Crystal  System  Functional  Remark  Isotropic ¹⁷O hyperfine coupling a [MHz]  Axial ¹⁷O hyperfine coupling b (A∥ = a + 2b) [MHz]
m-hafnium dioxide  nearest-neighbor Nb_Hf–H_i pair, charge -1, spin 1/2, about C1 symmetry, nucleus: O with 3 Hf at 2.08 to 2.22 Å, 1 H at 2.14 Å and 1 Nb at 2.18 Å, 2.18 Å from the atom with the most spin  r²SCAN on HSE06 geometries  in a test radical the isotropic part was over 25% off the all-electron value  0.84  -2.99